Simulation summary

r2SCAN+rVV10 gives interstitial W in AlSb [F-43m] a Q_Bader(W), q = +2 of -0.20 e, a Q_Bader(W), q = +1 of -0.48 e, a Q_Bader(W), q = 0 of -0.76 e and a Q_Bader(W), q = -1 of -1.01 e.

r2SCAN predicts that W on Si's site in 3C-SiC [F-43m] has a Q_Bader(W), q = +2 of 2.00 e, a Q_Bader(W), q = +1 of 1.81 e and a Q_Bader(W), q = 0 of 1.58 e.

r2SCAN predicts that the point defect W_i in zinc-blende AlP has a Q_Bader(W), q = +3 of 0.58 e, a Q_Bader(W), q = +2 of 0.25 e, a Q_Bader(W), q = +1 of -0.04 e and a Q_Bader(W), q = 0 of -0.39 e.